[r2SCAN] Sc5Rh2In4 (Pbam), (041) surface: surface energy γ = 1.3 J m⁻²
[r2SCAN] Bi3ScTa12O36 (Cm, monoclinic), (001)-oriented surface: surface energy γ = 1.1 J m⁻²
[r²SCAN+rVV10] MgRu2Sb (Fm-3m), (331) surface: surface energy γ = 2.2 J m⁻²
[r2SCAN] LaCuSbO (P4/nmm), (102) surface: surface energy γ = 0.6 J m⁻²
[PBEsol] Cr7C3 (Pnma, orthorhombic), (110)-oriented surface, no spin: surface energy γ = 3.5 J m⁻²
[r²SCAN+rVV10] Ca3MoO6 (R3), (11-20) surface: surface energy γ = 1.2 J m⁻²
[r2SCAN] Pb3GeO5 (P2_1, monoclinic), (101)-oriented surface: surface energy γ = 0.3 J m⁻²
[r2SCAN] YMg4Cu (Cmmm, orthorhombic), (100)-oriented surface: surface energy γ = 1.0 J m⁻²
[r2SCAN] Ca8HfTi7O24 (I4/m, tetragonal), (100)-oriented surface: surface energy γ = 1.3 J m⁻²
[r2SCAN] NbMn2 Laves phase, (10-10)-oriented surface: surface energy γ = 2.2 J m⁻²
[r2SCAN] Y3Pt4Si4 (Immm, orthorhombic), (101)-oriented surface: surface energy γ = 1.5 J m⁻²
[r²SCAN+rVV10] Cs3NaTe4 (Immm), (101) surface: surface energy γ = 0.2 J m⁻²
[r²SCAN+rVV10] TeF4 (P2_12_12_1, orthorhombic), (012)-oriented surface: surface energy γ = 0.3 J m⁻²
[r2SCAN] Y8VNi7Bi8 (F-43m, cubic), (210)-oriented surface (remark: may be polar): surface energy γ = 1.2 J m⁻²
[r2SCAN] CaAgZn (C2/m, monoclinic), (001)-oriented surface: surface energy γ = 0.7 J m⁻²
[r2SCAN] MnMoN2 (Pbcm, orthorhombic), (111)-oriented surface: surface energy γ = 2.4 J m⁻²